Calculated properties

Calculations on (cyclopentadienyl)tris(dimethylamido)hafnium adsorbed on a full inhibitor layer of trimethoxy(phenyl)silane (bound by SiPh(OMe)3 + H* → SiC8H11O2* + CH4O; 2.1 per nm²) on a-SiO2 (4.1 OH/nm²) (1.45 nm² slab cell, gas phase at 10 Pa) with transition-state theory on rev-vdW-DF2//r2SCAN+rVV10 (remark: not checked against measurements; one patch of a glass that a learned potential made; the slab has a lower form; with estimated vibrations) yield a log10 θeq of the intact molecule at 250 °C, neglecting reactions of -9.6.
With HSE06-D3(BJ)//r2SCAN+rVV10, we obtain for the reaction C (second layer) + Si (top layer) → C (top layer) + Si (second layer) (direct exchange between the top two layers; the two bonded atoms swap places directly, with no adatom or vacancy to help) on H-covered Si(001)-2×1, strained by +1.5% in its plane (2.44 nm² surface cell) (remark: not checked against measurements) a ΔE_rxn of -0.61 eV.
With r2SCAN meta-GGA, we obtain for the hop of a host Al atom into an adjacent Al vacancy in Al2Ca in Fd-3m, #227 (migration path of 2.82 Å, initial-to-final site vector (0, 0.25, 0.25) in crystal coordinates) (remark: not checked against measurements) an activation barrier for the jump of 0.86 eV.
Calculations on NHNH* → NHN* + H* on the Mo/N-terminated β-Mo2N(001) surface with harmonic transition-state theory on optB88-vdW//rev-vdW-DF2 (remark: the same calculation in rev-vdW-DF2 missed its lab check on barriers) yield a log₁₀ of the forward rate constant kf (s⁻¹) at 200 °C of 3.0, a log₁₀ of the forward rate constant kf (s⁻¹) at 300 °C of 4.8, a log₁₀ of the forward rate constant kf (s⁻¹) at 400 °C of 6.1, a common logarithm of the rate constant of the back reaction in s⁻¹ per site, at 300 °C and unit coverages of 2.7 and a common logarithm of the reaction probability per molecule striking the surface from the gas at 300 °C of 0.0.
With r2SCAN+rVV10, we obtain for a Cl atom (bonded to Si, and to Zr of the surface) of intact adsorbed SiMe3Cl on hydroxylated m-ZrO2(-111) at a bridging OH coverage of 4.5 nm⁻² (surface coverage 0.75 nm⁻²) (remark: at best metastable, as a reacted form is lower) a r(Cl-Si) of 2.10 angstrom, a Cl–Zr bond length to the surface of 3.04 angstrom and a vertical distance above the highest heavy atom of the adsorbate-free surface of 1.3 angstrom.
With ωB97M-V/SMD//B3LYP-D4, we obtain for aqueous-phase Si–N bond breaking by H3PO4 in silicon nitride modeled by the Si(OH)3-NH2 cluster (1 further explicit water, etchant at 1 mol/L, associative path) (remark: this method missed its lab check) a complexation free energy at 25 °C (reactant complex minus separated reactants) of -13.6 kJ mol⁻¹, a relative Gibbs energy of TS1 (Si-O formation, 25 °C, separated reactants taken as zero) of -5.5 kJ mol⁻¹, a Gibbs energy of the addition intermediate at 25 °C measured from the isolated reactants of -40.7 kJ mol⁻¹, a Gibbs free energy of TS2 (Si–N bond cleavage with H transfer) relative to the separated reactants at 25 °C of -14.9 kJ mol⁻¹ and a Gibbs free energy of the product complex relative to the separated reactants at 25 °C of -78.4 kJ mol⁻¹.
With PBE0-D3(BJ), we obtain for the gas-phase reaction SnH2F2 → SnHF2 + H a bond dissociation enthalpy at 298 K of 292.8 kJ mol⁻¹ and a reaction entropy change at 298 K, 1 bar of 123 J/(mol K).
With r2SCAN+rVV10, we obtain for wurtzite GaN with Gd on 8.33% of the cation sites ((0001) film at +2% biaxial strain, one quasi-random Ga44Gd4N48 cell) an effective coordination number of Ga of 4.0, an average first-shell bond length of Ga of 1.971 angstrom, an effective coordination number of Gd of 4.1, an average first-shell bond length of Gd of 2.254 angstrom, an effective coordination number of N of 3.8 and an average first-shell bond length of N of 1.979 angstrom.
With r2SCAN meta-GGA, we obtain for substitutional hydrogen on an oxygen site (H_O) in amorphous InGaZnO4 (EF at the conduction band edge, referenced to half the total energies of O2 and H2) (remark: a learned potential made the glass; not checked against measurements; some of its traps are shallow in r2SCAN, and may ionise in a larger cell) a formation energy spread (1σ) over sites at charge -1 of 0.46 eV.
Calculations on substitutional N at the O site in a-InGaZnO with In:Ga:Zn = 2:2:1 (on O site, pre-defect bond distances to Ga/In/In = 1.79/2.10/2.12 Å) with r2SCAN meta-GGA (remark: a learned potential made the glass; not checked against measurements, and a related check on crystals missed; a single hole may be bound too weakly; one site in one model) yield an effective U of the defect of 1.26 eV.
With r2SCAN meta-GGA, we obtain for an K atom occupying an Ta site in amorphous Ta4N5 (site-averaged) (remark: not checked against measurements; a learned potential made the glass; some hops differ from the host atom's; only 1 site gave a value; sites were chosen for an easy hop of the host's atom) a binding energy to a neighboring Ta vacancy (positive = attractive) of -0.50 eV and a vacancy-mechanism activation energy referenced to Ta self-diffusion, ΔEm − Eb with Eb positive for attraction of 2.31 eV.
With HSE06-D3(BJ)//r2SCAN+rVV10, we obtain for the etch step (*N)2(*NH)Si(NH2) + HF(g) + HF(g) → (*N)(*NH)SiF(NH2) + *NH + HF(g) (HF breaking the Si-N back bond (to *N), with a second HF as the proton's relay) on amorphous Si3N4 with 4.3 NH2 and 4.3 NH per nm² (at the Si that starts bonded to N at 1.71, N at 1.71, N at 1.81 and N at 1.85 Å, whose 1.81 Å bond breaks, 1.16 nm² cell) (remark: its edge-sharing tetrahedra may be unusually reactive; one patch of a glass that a learned potential made; one site of one small amorphous model; the surface is metastable, as it has a lower form) a calculated Eg (thin slab with surface states, after the step, any gaseous product desorbed) of 4.34 eV, a vacuum-aligned highest occupied level of the product slab, free of gaseous products of -5.29 eV and a slab LUMO energy vs. vacuum after reaction, with any gas-phase product removed of -0.95 eV.
With LDA on PBEsol geometries, we obtain for disorder due to antisite defects in SiZr in Cmcm, #63 (long-range order parameter S = 0.75, with 1 fully ordered and 0 fully disordered) (remark: the lattice partly rebuilt itself on relaxing; a cell changed shape, which a film might not allow) a g(EF), electronic density of states per atom at the Fermi level of 0.52 states/(eV atom) and an energy per atom relative to the perfect crystal of 0.354 eV per atom.
With harmonic transition-state theory on optB88-vdW//rev-vdW-DF2, we obtain for the reaction Sc(CH3C(CH2)CH3)Cp2* → ScCp2* + CH3C(CH2)CH3* on Al/Sc-terminated Al3Sc(111) (remark: the same calculation in rev-vdW-DF2 missed its lab check on barriers; the path may rise further; only an estimate, as no saddle converged) a log₁₀ of the forward rate constant kf (s⁻¹) at 200 °C of 11.8, a log₁₀ of the forward rate constant kf (s⁻¹) at 300 °C of 11.8, a log₁₀ of the forward rate constant kf (s⁻¹) at 400 °C of 11.9 and a common logarithm of the rate constant of the back reaction in s⁻¹ per site, at 300 °C and unit coverages of 6.9.
Calculations on the SO2 adsorption complex on Si0.5Ge0.5(100)-(2x1) at an hydrogen coverage of one atom per dimer atom (adsorbed without dissociation, 0.82/nm²) with RPBE-D3//r2SCAN+rVV10 (remark: not checked against measurements; one random arrangement of the alloy) yield an energy of adsorption, negative when adsorption is favorable of -0.22 eV.
Calculations on Sn on Ti's site in anatase TiO2 in I41/amd (in its lowest form at each charge) with HSE06 hybrid DFT (remark: not checked against measurements) yield a formation energy change ΔE_form of the defect in charge state 0 for a -1.5% hydrostatic change in cell volume of 141 meV, a formation energy change ΔE_form of the defect in charge state 0 for a +1.5% hydrostatic change in cell volume of -137 meV, a formation energy at -2% (001) biaxial strain relative to the unstrained crystal, q = 0 of 126 meV, a formation energy at +2% (001) biaxial strain relative to the unstrained crystal, q = 0 of -103 meV, a strain-induced shift in formation energy for the lowest-energy defect orientation, uniaxial stress along [100], -1% strain, q = 0 of 26 meV and a strain-induced shift in formation energy for the lowest-energy defect orientation, uniaxial stress along [100], +1% strain, q = 0 of -19 meV.
With harmonic transition-state theory on r2SCAN+rVV10//rev-vdW-DF2, we obtain for the decomposition of surface-bound CHC to surface-bound C2 and H on Ru(0001) with 11.8 coadsorbed F atoms per nm² (surface cell area 1.02 nm²) (remark: the same calculation in rev-vdW-DF2 missed its lab check on clean surfaces' barriers; the layer rearranges into a higher form than its reference, and a lower one may exist) a log₁₀ of the forward rate constant kf (s⁻¹) at 200 °C of -5.6, a log₁₀ of the forward rate constant kf (s⁻¹) at 300 °C of -2.3, a log₁₀ of the forward rate constant kf (s⁻¹) at 400 °C of 0.0 and a common logarithm of the rate constant of the back reaction in s⁻¹ per site, at 300 °C and unit coverages of 9.8.
Calculations on SiCl2F2* ⟶ SiCl2F* + F* at the Si-terminated (011) facet of PtSi (lattice constants b < a < c) with optB88-vdW//rev-vdW-DF2 (remark: the same calculation in rev-vdW-DF2 missed its lab check) yield a transition-state energy relative to the adsorbed reactant of 0.84 eV and a transition-state energy referenced to the vapour-phase reactant of 0.41 eV.
Calculations on CHNHCHC adsorbed on Ni(111) with rev-vdW-DF2 yield a d_min(C–Ni), adsorbate C to surface Ni of 1.82 angstrom, a C–C bond length in the adsorbate of 1.41 angstrom, a max. C-H bond length (adsorbate) of 1.10 angstrom, a max. C-N bond length (adsorbate) of 1.40 angstrom and an adsorbate N–H bond length of 1.02 angstrom.
Calculations on Mg and Hf co-doped wurtzite GaN (16.7% and 16.7% of cation sites, respectively) (cell relaxed to zero stress, single Ga32Mg8Hf8N48 SQS, lowest-energy polarization inversion path found with no imposed uniformity, 48 f.u.) with HSE06 on r2SCAN+rVV10 geometries (remark: not checked against measurements) yield an energy barrier for polarization reversal of 80.6 meV per formula unit.
With PBEsol + Boltzmann transport with a constant relaxation time, we obtain for HfTe3 in P21/m, #11 (r²SCAN meta-GGA geometry, axes labelled c, a, b from longest to shortest) (remark: the same calculation in r2SCAN missed its lab check on Hall coefficients for a constant mean free path; without dispersion, so weakly bound layers or chains may lie too far apart; so anisotropic that a polycrystal's value can lie far from the mean; numerically unsure, as it hardly conducts in one direction) an ordinary RH at 295 K (low-field limit, directional average, negative if electron-like) of -6.60 ×10⁻¹⁰ m³/C.
With r2SCAN-D4//PBE0-D3(BJ), we obtain for the gas-phase reaction Mo(OEt)5 → Mo(OEt)4 + OEt (remark: not checked against measurements) a bond dissociation enthalpy at 298 K of 311.5 kJ mol⁻¹.
With ωB97M-V//r2SCAN+rVV10, we obtain for the reaction O-ZnEt* + H2O → O-Zn(OH)* + C2H6 (co-reactant's ligand exchange; following O-H* + ZnEt2 → O-ZnEt* + C2H6; the grafted Zn is bonded to one O and one OH of the surface) on hydroxylated (0001) surface of wurtzite-type ZnO, bearing 5.6 bridging OH groups per square nanometre (1.08 nm² surface cell) (remark: r2SCAN+rVV10 missed its lab check on barriers; the barrier may be largely the molecule's release from another site; the polar slab has an unscreened field) an activation energy from the adsorbed state of 1.19 eV, an ETS − E(separated reactants) of 0.06 eV and a reverse barrier from the adsorbed products of 1.38 eV.
With harmonic transition-state theory on optB88-vdW//rev-vdW-DF2, we obtain for the reaction Rh(CO)* → Rh* + CO* on Rh(111) precovered with 9.9 AlCl per nm² (surface cell area 1.01 nm²) (remark: the same calculation in rev-vdW-DF2 missed its lab check on clean surfaces' barriers; the surface itself rearranges; the layer rearranges into a higher form than its reference, and a lower one may exist) a log₁₀ of the forward rate constant kf (s⁻¹) at 200 °C of 0.1, a log₁₀ of the forward rate constant kf (s⁻¹) at 300 °C of 2.7 and a log₁₀ of the forward rate constant kf (s⁻¹) at 400 °C of 4.4.